{"formula": "the reaction Ru(C2H5)Cp(CO)* → RuCp(CO)* + C2H5* on Ru(10-11)", "xc": "RPBE//rev-vdW-DF2", "remark": "this method puts whole depositions too far uphill; a bond is so stretched that an adsorbate may be little more than its pieces", "energy change of the surface reaction, each species adsorbed on its own [eV]": -0.66}
{"formula": "the reaction AlI2* → AlI* + I* on Mo(321)", "xc": "optB88-vdW//rev-vdW-DF2", "remark": "this method puts whole depositions too far uphill; a bond is so stretched that an adsorbate may be little more than its pieces", "energy change of the surface reaction, each species adsorbed on its own [eV]": -1.66}
{"formula": "amorphous SiO2 with 4.1 OH per nm²", "case": "reaction O-H* + Ru(EtCp)(NC4H4) → O-Ru(EtCp)* + pyrrole (Ru(EtCp)(NC4H4) = (ethylcyclopentadienyl)(pyrrolyl)ruthenium) at a full inhibitor layer of bis(dimethylamino)dimethylsilane (bound by SiMe2(NMe2)2 + H* → SiC4H12N* + C2H7N; 2.1 per nm²), 1.45 nm² cell", "xc": "rev-vdW-DF2//r²SCAN+rVV10", "remark": "not checked against measurements; one patch of a glass that a learned potential made; the slab has a lower form", "reaction energy to the adsorbed products, relative to the separated reactants [eV]": 0.61, "E(separated products) − E(separated reactants) [eV]": 1.33}
{"formula": "elementary step CH3NC(CH3)NCH* + * → CH3NC(CH3)NC* + H* on Rh(111)", "xc": "optB88-vdW//rev-vdW-DF2", "remark": "not checked against measurements", "energy change of the surface reaction, each species adsorbed on its own [eV]": -0.20}
{"formula": "pristine TiN(100)", "case": "reaction butanal → C4H7O* + H* (by C-H scission, with the H going to the surface's N), cell footprint 1.16 nm²", "xc": "optB88-vdW//r²SCAN+rVV10", "remark": "not checked against measurements", "reaction energy to the adsorbed products, relative to the separated reactants [eV]": -0.69}